{"formula": "(CH)_Te in free-standing monolayer 2H-MoTe2", "xc": "r2SCAN+rVV10", "remark": "a carrier spreads over the cell; such values missed their lab check", "transition level above valence band (0/-1) [eV]": 0.33, "transition level below conduction band (0/-1) [eV]": 0.85, "transition level relative to the vacuum level (0/-1) [eV]": -4.75}
{"formula": "HfZrO4", "sg": "P21", "case": "Si on Zr's site, an ordered alloy", "xc": "G₀W₀@r2SCAN + r2SCAN relaxation energies", "remark": "a charge may not be stable; the host's gap may be too narrow; not converged with the cell's size; not checked against measurements", "transition level above valence band (-1/-2) [eV]": 5.08}
{"formula": "Ta_W–H_ad complex in free-standing monolayer 2H-WS2", "xc": "HSE06", "remark": "the same atoms are lower as another defect; a charge is only barely stable; such values missed their lab check", "transition level above valence band (0/-1) [eV]": 2.34, "transition level below conduction band (0/-1) [eV]": 0.02, "transition level relative to the vacuum level (0/-1) [eV]": -3.77}
{"formula": "α-trisilicon tetranitride", "case": "Ce dopant on a Si site, substitutional on Wyckoff letter c (multiplicity 6), nitrogen coordination number 4, mean neighbour distance 1.74 Å", "xc": "DD-RSH-CAM", "remark": "less sure for a partly filled d or f shell; a charge may not be stable; the carriers may be the host's own; not checked against measurements", "transition level above valence band (-2/-3) [eV]": 6.91, "transition level below conduction band (-2/-3) [eV]": 0.34, "transition level above valence band (-3/-4) [eV]": 7.11, "transition level below conduction band (-3/-4) [eV]": 0.14}
{"formula": "HfO2", "sg": "Pca21", "case": "N on O's site next to a vacancy of O, in its lowest form at each charge", "xc": "DD-r2SCAN", "remark": "not checked against measurements", "transition level above valence band (+1/0) [eV]": 4.43, "pressure coefficient of the transition level's height above the valence band (+1/0) [meV/GPa]": -4, "pressure coefficient of the transition level's depth below the conduction band (+1/0) [meV/GPa]": 16}
{"formula": "monoclinic zirconium oxide", "sg": "P21/c", "case": "Si dopant on a Zr site", "xc": "G₀W₀@r2SCAN + r2SCAN relaxation energies", "remark": "the host's gap may be too narrow; not converged with the cell's size; not checked against measurements", "transition level above valence band (-1/-2) [eV]": 5.06}
{"formula": "cubic perovskite strontium titanium oxide", "case": "Cu dopant on a Ti site", "xc": "HSE06", "remark": "less sure for a partly filled d or f shell; the host's gap is unsure; this method missed its lab check", "transition level above valence band (0/-1) [eV]": 0.17, "transition level below conduction band (0/-1) [eV]": 3.16, "transition level above valence band (-1/-2) [eV]": 1.16, "transition level below conduction band (-1/-2) [eV]": 2.17}
{"formula": "an extra Cu atom in porous organosilicate glass (SiCOH) with two methyl groups to three Si", "case": "mean over cells' lowest sites", "xc": "PBEsol on r2SCAN geometries", "remark": "not checked against measurements; the glass is a bond-switching model; inside a band", "transition level above valence band (+2/+1) [eV]": -0.59}